DFT results

[HSE06-D3(BJ)//r²SCAN+rVV10] (101)-oriented α-cristobalite SiO2 with 4.9 single surface silanol groups per square nanometer, etch step (*O)2SiF2 + CH2F2(g) → (*O)SiF3 + *OCH2F (CH2F2 breaking the Si-O back bond; once the site has reacted with 1 HF), supercell cross-section 1.63 nm²: calculated Eg of the thin slab before reaction, surface states included = 7.72 eV, E_HOMO − E_vac of the slab before reaction = -9.14 eV, LUMO level of the slab before the etch step (E_vac = 0) = -1.41 eV, calculated Eg of the thin slab at the TS, surface states included = 3.79 eV, calculated thin-slab energy gap with the products still on the surface, taking surface states into account = 7.61 eV
[r²SCAN + T-matrix and Boltzmann transport] 4H-silicon carbide, ruthenium substituting for carbon, 4H phase, k-type C position, uncharged, defect conc. 1E20/cm3, directional avg. (remark: this method missed its lab check): κ_lat(200 K) = 222 W m-1 K-1, κ_lat(400 K) = 124 W m-1 K-1, κ_lat(600 K) = 89.1 W m-1 K-1
[transition-state theory on rev-vdW-DF2//r²SCAN+rVV10] Si(001)-(2×1):H surface, apart from the reacting sites, reaction Si3H8(g) → Si2H5* + SiH3* (dissociative adsorption) at neighbouring atoms of two dimers in one row (bare Si and bare Si), periodic surface cell, 2.36 nm² (remark: r2SCAN+rVV10 missed its lab check on barriers): log10 of the rate constant in s⁻¹ from the adsorbed state at 800 °C = 11.4, log10 of the rate constant in s⁻¹ from the adsorbed state at 1000 °C = 11.5
[HSE06 (partly with r²SCAN force constants) + T-matrix and Boltzmann transport] wurtzite gallium nitride, V_N, 1×10²⁰ cm⁻³ of defects in the +3 charge state, neglecting phonon-carrier scattering (remark: the same calculation in r2SCAN missed its lab check on dopants that give free carriers; the defect's scattering is probably a little low; a lower structure may have been missed; this charge state may not be the stable one): phonon thermal conductivity normal to the c-axis at 300 K = 98.2 W m-1 K-1, κph(300 K) along c = 92.8 W m-1 K-1
[HSE06 hybrid DFT] beta-silicon nitride (P6_3/m), defect pair of interstitial oxygen and carbon substituting for nitrogen, charge 0, spin 1/2, on the N site with 3 Si at a mean 1.74 Å, about Cs symmetry, nucleus: O with 1 C at 1.37 Å, part of the defect and with the most spin: ¹⁷O principal hyperfine coupling constant (smallest in magnitude) = 64.7 MHz, ¹⁷O principal hyperfine coupling constant (middle by magnitude) = 66.2 MHz, ¹⁷O principal hyperfine coupling constant (largest in magnitude) = -260 MHz, core-polarization contribution to the ¹⁷O isotropic hyperfine coupling constant = 92.2 MHz
[r²SCAN+rVV10] phosphosilicate glass (P/Si molar ratio 0.125, simulated as Si32P4O74), one Ar atom, at rest in the lowest-energy site of one cell, centered 2.88 Å from the nearest atom of the pristine glass, shortest contact Ar–O 2.95 Å (remark: the glass is a bond-switching model): highest harmonic frequency of the guest (host atoms fixed) = 130 1/cm, ω_harm of the guest (2nd highest mode, fixed host) = 100 1/cm, ω_harm of the guest (3rd highest mode, fixed host) = 50 1/cm
[ωB97M-V/SMD//B3LYP-D4 with 12 explicit outer waters] [In(C7H6N2)(OH)(H2O)4]²⁺ in aqueous solution, octahedral, singlet, ligand bound by 1 ring N, protonated at ring N; ligand, in any protonation state: benzimidazole: total IAO charge of the explicit outer hydration shell = 0.57 e
[LAK on r²SCAN geometries] amorphous In-Ga-O with In:Ga = 3:1, In atom (bonded to 5 O; 3.79 Å from the defect) at interstitial H (charge -1; as a hydroxyl; nearest metals Ga at 2.5 Å, In at 2.6 Å, In at 2.9 Å, Ga at 3.0 Å and In at 3.1 Å) (remark: such values missed their lab check, which had only other elements; a learned potential made the glass; metals trap two of the electrons, and in HSE06 such forms are almost never as stable as charge +1): ¹¹⁵In C_Q = 134 MHz
[CCSD(T)//PBE0-D3(BJ)] gas-phase reaction [AlH2(OEt)]2 → 2 AlH2(OEt) (remark: not checked against measurements): ΔH_diss at 298 K = 251.3 kJ mol⁻¹
[rev-vdW-DF2//r²SCAN+rVV10] a-Al2O3 with a surface OH coverage of 7.2 per nm², reaction [C4H10N]* + MoO2Cl2 → Cl* + [C4H10N]MoO2Cl at a full inhibitor layer of butylamine (bound by BuNH2 + OH* → C4H10N* + H2O; 3.6 per nm²), simulation cell cross-section 1.11 nm² (remark: not checked against measurements; one patch of a glass that a learned potential made; the separated products may be too high; the slab has a lower form): ΔE_rxn (separated reactants → separated products) = -0.05 eV
[DFT (PBEsol)] tetragonal YB2C2 (P4/mbm), DFT-r2SCAN optimised crystal structure: Fermi velocity averaged over the Fermi surface = 7.99 ×10⁵ m/s
[r2SCAN meta-GGA] cubic CoSi2 (cobalt disilicide) (Fm-3m), C1 fluorite lattice, compression ∥ [110], all other σij = 0 (remark: past the first instability in r2SCAN): shortest interatomic distance d(Si–Si) at the highest stress for pairs that were neighbours before straining = 2.48 Å, longest Si–Si bond length at peak stress (bonds as defined in the unstrained crystal) = 3.42 Å, smallest cobalt–silicon separation at maximum stress between atoms that were neighbours at zero strain = 2.28 Å, max. Co-Si interatomic distance at max. stress (zero-strain neighbor list) = 2.34 Å